Computed values

gas-phase dissociative ionization e⁻ + MgCl(OMe) → Mg(OMe)⁺ + Cl + 2 e⁻ by r2SCAN-D4//ωB97X-D3(BJ) (remark: not checked against measurements) → thermodynamic threshold (T = 0 K) 12.17 eV
Co(CO)₃⁻ formation through loss of neutral SiCl₃ in DEA to gaseous Co(SiCl₃)(CO)₃ by B2GP-PLYP-D3(BJ)//ωB97X-D3(BJ) (remark: not checked against measurements; the double hybrid and the other functionals disagree) → thermodynamic threshold (T = 0 K) -1.04 eV
gas-phase dissociative electron attachment e⁻ + Nb(NtBu)(NEt2) → Nb(NtBu) + NEt2⁻ by B2GP-PLYP-D3(BJ)//ωB97X-D3(BJ) (remark: not checked against measurements; a ground state's spin is unsure) → thermodynamic threshold (T = 0 K) 2.79 eV
gas-phase dissociative ionization e⁻ + SiEtF3 → SiF3 + C2H5⁺ + 2 e⁻ by B2GP-PLYP-D3(BJ)//ωB97X-D3(BJ) (remark: not checked against measurements) → thermodynamic threshold (T = 0 K) 12.18 eV
electron-impact ion-pair formation of Ir⁺ and I⁻ from gas-phase IrI by B2GP-PLYP-D3(BJ)//ωB97X-D3(BJ) (remark: not checked against measurements; a ground state's spin is unsure) → thermodynamic threshold (T = 0 K) 8.51 eV
gas-phase DEA reaction CoOCl₂ + e⁻ → CoOCl + Cl⁻ by CCSD(T)//ωB97X-D3(BJ) (remark: not checked against measurements; some of this molecule's thresholds have a large triples correction) → thermodynamic threshold (T = 0 K) -1.67 eV
e + SiHF₂I → F + SiHFI+ + 2e (dissociative ionization, gas phase) by B2GP-PLYP-D3(BJ)//ωB97X-D3(BJ) (remark: not checked against measurements) → thermodynamic threshold (T = 0 K) 14.28 eV
gas-phase dissociative ionization e⁻ + Fe(CO)4(SMe2) → Fe(CO)4 + Me2S⁺ + 2 e⁻ by ωB97M-V//ωB97X-D3(BJ) (remark: not checked against measurements; the double hybrid and the other functionals disagree; a ground state's spin is unsure) → thermodynamic threshold (T = 0 K) 9.62 eV
electron-impact ion-pair formation from gas-phase GaCl₂(NSi₂H₆) giving GaCl(NSi₂H₆)⁺ and Cl⁻ by PBE0-D3(BJ)//ωB97X-D3(BJ) (remark: not checked against measurements) → thermodynamic threshold (T = 0 K) 8.01 eV
gas-phase dissociative ionization e⁻ + Si2H5(NiPr2) → SiH3SiH2N(CH(CH3)2)CHCH3 + CH3⁺ + 2 e⁻, parent molecule: (diisopropylamino)disilane by CCSD(T)//ωB97X-D3(BJ) (remark: not checked against measurements) → thermodynamic threshold (T = 0 K) 13.22 eV
gas-phase dissociative electron attachment e⁻ + TiCp(OH)2 → TiCp(OH) + OH⁻ by ωB97M-V//ωB97X-D3(BJ) (remark: not checked against measurements) → thermodynamic threshold (T = 0 K) 3.11 eV
gas-phase dissociative ionization e⁻ + Te(vinyl)Cl → Te(vinyl) + Cl⁺ + 2 e⁻ by B2GP-PLYP-D3(BJ)//ωB97X-D3(BJ) (remark: not checked against measurements) → thermodynamic threshold (T = 0 K) 15.43 eV
gas-phase dissociative ionization e⁻ + ZrCl(NMe2)2 → Zr(NMe2)2⁺ + Cl + 2 e⁻ by ωB97M-V//ωB97X-D3(BJ) (remark: not checked against measurements) → thermodynamic threshold (T = 0 K) 10.94 eV
electron-induced loss of a singly charged fluorine cation from gas-phase GeF₂Br₂ leaving neutral GeFBr₂ and 2 free electrons by r2SCAN-D4//ωB97X-D3(BJ) (remark: not checked against measurements) → thermodynamic threshold (T = 0 K) 22.49 eV
SiH₃⁻ formation from gaseous Si₃H₈ by electron-induced ion-pair dissociation, leaving Si₂H₅⁺ by PBE0-D3(BJ)//ωB97X-D3(BJ) (remark: not checked against measurements) → thermodynamic threshold (T = 0 K) 9.53 eV
the gas-phase dissociative ionization e⁻ + RuO → Ru + O⁺ + 2 e⁻ by PBE0-D3(BJ)//ωB97X-D3(BJ) (remark: not checked against measurements; an atom's spin-orbit lowering may be too small) → thermodynamic threshold (T = 0 K) 18.50 eV
dissociative ionization of gaseous CH₂FCN to CH₂F⁺ + CN + 2e⁻ by electron impact, parent molecule: fluoroacetonitrile by CCSD(T)//ωB97X-D3(BJ) → thermodynamic threshold (T = 0 K) 13.91 eV
electron-induced loss of a singly charged chlorine cation from gas-phase AlF₂Cl leaving neutral AlF₂ and 2 free electrons by PBE0-D3(BJ)//ωB97X-D3(BJ) (remark: not checked against measurements) → thermodynamic threshold (T = 0 K) 17.82 eV
gas-phase dissociative electron attachment e⁻ + AlMe2(SiH3) → AlMe(SiH3) + CH3⁻ by B2GP-PLYP-D3(BJ)//ωB97X-D3(BJ) (remark: not checked against measurements) → thermodynamic threshold (T = 0 K) 3.41 eV
the gas-phase dissociative ionization e⁻ + GaMe(NMe2)2 → GaMe(NMe2)⁺ + NMe2 + 2 e⁻ by B2GP-PLYP-D3(BJ)//ωB97X-D3(BJ) (remark: not checked against measurements) → thermodynamic threshold (T = 0 K) 9.29 eV
CF₃CO⁻ formation through loss of neutral OH in DEA to gaseous CF₃COOH, parent molecule: trifluoroacetic acid by ωB97M-V//ωB97X-D3(BJ) (remark: not checked against measurements) → thermodynamic threshold (T = 0 K) 3.07 eV
the gas-phase dissociative ionization e⁻ + PO(OH)2 → P(OH)2⁺ + O + 2 e⁻ by r2SCAN-D4//ωB97X-D3(BJ) (remark: not checked against measurements) → thermodynamic threshold (T = 0 K) 12.85 eV
the gas-phase dissociative ionization e⁻ + RuHF2 → RuF2⁺ + H + 2 e⁻ by PBE0-D3(BJ)//ωB97X-D3(BJ) (remark: not checked against measurements) → thermodynamic threshold (T = 0 K) 12.58 eV
gas-phase ion-pair formation e⁻ + MeN=CH2 → CH2NCH2⁺ + H⁻ + e⁻, parent molecule: N-methylmethanimine by CCSD(T)//ωB97X-D3(BJ) (remark: not checked against measurements) → thermodynamic threshold (T = 0 K) 9.86 eV
the gas-phase dissociative electron attachment e⁻ + HfOCl → HfO + Cl⁻ by PBE0-D3(BJ)//ωB97X-D3(BJ) (remark: not checked against measurements) → thermodynamic threshold (T = 0 K) 0.90 eV
gas-phase dissociative electron attachment e⁻ + HfMeF → HfMe + F⁻ by ωB97M-V//ωB97X-D3(BJ) (remark: not checked against measurements; the spin-orbit correction may lower a closed shell slightly too much) → thermodynamic threshold (T = 0 K) 3.47 eV
the gas-phase dissociative ionization e⁻ + Ru(C2H4)(CO) → Ru(C2H4) + CO⁺ + 2 e⁻ by ωB97M-V//ωB97X-D3(BJ) (remark: not checked against measurements; a ground state's spin is unsure) → thermodynamic threshold (T = 0 K) 15.87 eV
dissociative (e,2e) reaction of gas-phase NbH₅ leading to atomic H and rearranged NbH₄⁺ by r2SCAN-D4//ωB97X-D3(BJ) (remark: not checked against measurements) → thermodynamic threshold (T = 0 K) 10.16 eV
the gas-phase dissociative ionization e⁻ + MnO(OH)2 → MnO(OH) + OH⁺ + 2 e⁻ by B2GP-PLYP-D3(BJ)//ωB97X-D3(BJ) (remark: not checked against measurements; spin-contaminated) → thermodynamic threshold (T = 0 K) 15.58 eV
reaction WClBr(g) + e⁻ → WCl⁻(g) + Br(g) by CCSD(T)//ωB97X-D3(BJ) (remark: not checked against measurements; includes a large, rough spin-orbit shift; a ground state's spin is unsure) → thermodynamic threshold (T = 0 K) 2.19 eV
reaction SiCl₃(NCO)(g) + e⁻ → SiCl₂(NCO)⁻(g) + Cl(g) by PBE0-D3(BJ)//ωB97X-D3(BJ) (remark: not checked against measurements) → thermodynamic threshold (T = 0 K) 1.86 eV
gas-phase dissociative electron attachment e⁻ + ZnEt(NCO) → ZnEt + NCO⁻ by ωB97M-V//ωB97X-D3(BJ) (remark: not checked against measurements) → thermodynamic threshold (T = 0 K) 1.07 eV